Y3InO6 (Ia-3) | r2SCAN+rVV10 | net magnetization: 0.0 μB per atom
La2MgMnO6 (P21/c) | r2SCAN+U | net magnetization: 0.0 μB per atom
Li1 Sb1 Se2 (C2/c) | r2SCAN+rVV10 | net magnetization: 0.0 μB per atom
Ge2 I6 Mn1 (P3̄1m) | r2SCAN+U+rVV10 | net magnetization: 0.0 μB per atom
ZnAl2GeN4 (I-42m) | hybrid DFT (HSE06) | net magnetization: 0.0 μB per atom
half-Heusler LiBeSb (F4̄3m) | HSE06+D3 | net magnetization: 0.0 μB per atom
manganese gallium nitride (Mn₇GaN₂) (Fm3̄m) | DFT (r2SCAN) | net magnetization: 0.0 μB per atom [experiment: Mn3.5Ga0.5N (alloy, perovskite, Pm-3m): saturation moment per atom 0.143 μB (0 K)]
As7 Bi24 Pd1 S48 (P1) | r2SCAN+rVV10 (remark: the magnetic order is undecided) | net magnetization: 0.0 μB per atom
η-W₃Fe₃N | DFT (r2SCAN) | net magnetization: 1.1 μB per atom [experiment: saturation moment per atom 0.326 μB (eta-6 carbide type, polycrystal, 5 K, SQUID magnetometry)]
B7 Cr1 Fe8 Li16 O32 (P1) | r2SCAN+U | net magnetization: 0.0 μB per atom
silver cadmium gallium sulfide (AgCd₂GaS₄) (Pmn2₁) | DFT (r2SCAN) | net magnetization: 0.0 μB per atom
KV3O7 (C2/m) | DFT (r2SCAN) (remark: the magnetic order is undecided) | net magnetization: 0.2 μB per atom
base-centered orthorhombic (BCO) TiNi | DFT (r2SCAN) | net magnetization: 0.0 μB per atom
dysprosium selenide (DySe₂) (P4/nmm) | r2SCAN+rVV10 (remark: 4f moments left out) | net magnetization: 0.0 μB per atom
cadmium zinc cobalt selenide (Cd₃Zn₁₂CoSe₁₆) (I4̄3m) | DFT (r2SCAN) (remark: the magnetic order is undecided) | net magnetization: 0.1 μB per atom
Ag2ZnSiSe3S (Cm) | DFT (r2SCAN) | net magnetization: 0.0 μB per atom